DFT results

NH4Ni(HCO2)Cl2 (C2/c) was studied in r2SCAN+U+rVV10, where its band-gap shift per unit pressure equals -27.1 meV/GPa, its calculated bandgap volume deformation potential αV equals 0.56 eV, its calculated direct band gap deformation potential ∂Eg,dir/∂ln V equals 0.44 eV, its relative change in magnetic moment per unit volumetric strain, (dM/M)/(dV/V) equals -0.01 and its inverse volume compressibility equals 20.6 GPa.
YMnGaO5 (Pbam, #55) was studied in r2SCAN+U, where its band-gap shift per unit pressure equals 28.9 meV/GPa, its calculated bandgap volume deformation potential αV equals -5.35 eV, its calculated direct band gap deformation potential ∂Eg,dir/∂ln V equals -5.17 eV, its relative change in magnetic moment per unit volumetric strain, (dM/M)/(dV/V) equals 0.37 and its inverse volume compressibility equals 185 GPa.
Within r²SCAN, YSF (R-3m) is found to have a band-gap shift per unit pressure of -20.2 meV/GPa, a calculated bandgap volume deformation potential αV of 1.67 eV, a calculated direct band gap deformation potential ∂Eg,dir/∂ln V of 1.45 eV and an inverse volume compressibility of 82.5 GPa.
Within r²SCAN, SrAl2O4 (C2, #5) is found to have a band-gap shift per unit pressure of 74.2 meV/GPa, a calculated bandgap volume deformation potential αV of -6.23 eV, a calculated direct band gap deformation potential ∂Eg,dir/∂ln V of -6.13 eV and an inverse volume compressibility of 84.0 GPa.
Cu(NH3)2Br (C2/c, #15) was studied in r2SCAN+rVV10, where its band-gap shift per unit pressure equals -57.8 meV/GPa, its calculated bandgap volume deformation potential αV equals 0.87 eV, its calculated direct band gap deformation potential ∂Eg,dir/∂ln V equals 0.78 eV and its inverse volume compressibility equals 15.1 GPa.
double perovskite Sr2LuBiO6 was studied in r²SCAN, where its band-gap shift per unit pressure equals 41.8 meV/GPa, its calculated bandgap volume deformation potential αV equals -5.65 eV, its calculated direct band gap deformation potential ∂Eg,dir/∂ln V equals -5.81 eV and its inverse volume compressibility equals 135 GPa.
C4H9NO4S (Pc, #7) was studied in r2SCAN+rVV10, where its band-gap shift per unit pressure equals 22.6 meV/GPa, its calculated bandgap volume deformation potential αV equals -0.35 eV, its calculated direct band gap deformation potential ∂Eg,dir/∂ln V equals 1.16 eV and its inverse volume compressibility equals 15.3 GPa.
CsSnBi (P63mc, #186) was studied in r2SCAN+rVV10, where its band-gap shift per unit pressure equals -15.9 meV/GPa, its calculated bandgap volume deformation potential αV equals 0.36 eV, its calculated direct band gap deformation potential ∂Eg,dir/∂ln V equals 0.04 eV and its inverse volume compressibility equals 22.6 GPa.
KFe3(SeO4)2(OH)6 (R-3m, #166) was studied in r2SCAN+U, where its band-gap shift per unit pressure equals -22.6 meV/GPa, its calculated bandgap volume deformation potential αV equals 1.10 eV, its calculated direct band gap deformation potential ∂Eg,dir/∂ln V equals 1.15 eV, its relative change in magnetic moment per unit volumetric strain, (dM/M)/(dV/V) equals 0.04 and its inverse volume compressibility equals 48.9 GPa.
PtS2 (Pbca, #61) was studied in r2SCAN+rVV10, where its band-gap shift per unit pressure equals -128 meV/GPa, its calculated bandgap volume deformation potential αV equals 4.26 eV, its calculated direct band gap deformation potential ∂Eg,dir/∂ln V equals 6.16 eV and its inverse volume compressibility equals 33.3 GPa.
Within r2SCAN+U, NiP2O7 (R-3, #148) is found to have a band-gap shift per unit pressure of 24.8 meV/GPa, a calculated bandgap volume deformation potential αV of -2.08 eV, a calculated direct band gap deformation potential ∂Eg,dir/∂ln V of -2.54 eV and an inverse volume compressibility of 84.0 GPa.
CaCrTi(PO4)3 (R3c, #161) was studied in r2SCAN+U, where its band-gap shift per unit pressure equals -1.8 meV/GPa, its calculated bandgap volume deformation potential αV equals 0.25 eV, its calculated direct band gap deformation potential ∂Eg,dir/∂ln V equals 0.00 eV, its relative change in magnetic moment per unit volumetric strain, (dM/M)/(dV/V) equals 0.08 and its inverse volume compressibility equals 140 GPa.
Within r²SCAN, GaSbF6 (C2/m) is found to have a band-gap shift per unit pressure of 28.0 meV/GPa, a calculated bandgap volume deformation potential αV of -0.67 eV, a calculated direct band gap deformation potential ∂Eg,dir/∂ln V of -0.63 eV and an inverse volume compressibility of 23.9 GPa.
Within r2SCAN+rVV10, Na2Mg2(C2O4)3·2H2O (P21/c, #14) is found to have a band-gap shift per unit pressure of -13.0 meV/GPa, a calculated bandgap volume deformation potential αV of 0.34 eV, a calculated direct band gap deformation potential ∂Eg,dir/∂ln V of 0.39 eV and an inverse volume compressibility of 26.3 GPa.
Within r2SCAN+rVV10, NHS2O4F2 (P21, #4) is found to have a band-gap shift per unit pressure of 55.7 meV/GPa, a calculated bandgap volume deformation potential αV of -0.78 eV, a calculated direct band gap deformation potential ∂Eg,dir/∂ln V of -0.74 eV and an inverse volume compressibility of 14.0 GPa.
(H3O)(HF)F (P21/c) was studied in r2SCAN+rVV10, where its band-gap shift per unit pressure equals 124 meV/GPa, its calculated bandgap volume deformation potential αV equals -2.08 eV, its calculated direct band gap deformation potential ∂Eg,dir/∂ln V equals -1.76 eV and its inverse volume compressibility equals 16.8 GPa.